Calculated properties

Ag6Al2GeO6 in P-31m; r2SCAN; atomic volume: 12.5 Å3/atom
ZrY2O5 in Cmcm, No. 63, temperature: 300; Boltzmann equation in r2SCAN; average κ_L (r2SCAN, 300 K): 11.3 W/(m·K); κ_lat along the lowest-conductivity axis (T = 300 K, BTE, r²SCAN): 8.57 W/(m·K); ratio of maximum to minimum directional lattice thermal conductivity at 300 K from the Boltzmann transport equation with the r2SCAN functional: 1.58; r2SCAN BTE mode-averaged phonon linewidth normalized by frequency at 300 K: 1.77 %; proportion of κ_L due to wave-like phonon tunnelling at 300 K (Boltzmann equation, r2SCAN): 3.85 %
Cr3V3C in Fd-3m, No. 227; r2SCAN; total magnetic moment per atom: 0.00 μB/atom
sulvanite NbCu3Te4; r2SCAN; atomic volume: 26.5 Å3/atom
TiBiLuO5 in Pnma, No. 62, temperature: 300; Boltzmann equation in PET-MAD, on a structure that the potential relaxed and DFT didn't; ratio of coherences' conductivity κ_C to total lattice thermal conductivity at 300 K (Boltzmann equation, machine-learned force field): 33.48 %; proportion of heat-carrying phonon scattering due to 4-phonon interactions at 300 K (Peierls-Boltzmann equation, machine-learning force field): 15.7 %; phonon mean free path at 50% cumulative lattice thermal conductivity at 300 K (BTE, machine-learning potential): 9.3 nm; phonon thermal conductivity along a at 300 K from the BTE with MLIP force constants: 1.33 W/(m·K); b-axis lattice thermal conductivity at 300 K (machine-learned interatomic potential, phonon BTE): 2.85 W/(m·K); phonon thermal conductivity along the c axis at 300 K from the BTE with an ML potential: 1.31 W/(m·K)
Zr4Mg3LiN8 in P-4m2, No. 115; r2SCAN; total magnetic moment per atom: 0.05 μB/atom
Sc2Si4O11 in C2/c; HSEsol; enthalpy of formation: -3.24 eV atom⁻¹
MgTiB2O6 in R-3, No. 148; r2SCAN; compression modulus: 158 GPa
Y3N2F2 in R-3m, No. 166; r2SCAN+D4; enthalpy of formation: -2.85 eV atom⁻¹
AlFe4Si3 in Im-3m, No. 229; r2SCAN; elastic shear modulus: 169 GPa; modulus of elasticity: 417 GPa
HgZn10Tl in I41/amd, (110) surface; r2SCAN; workfunction: 4.07 eV
Mo2SiAs in P-6m2; PBEsol; enthalpy of formation: -0.34 eV atom⁻¹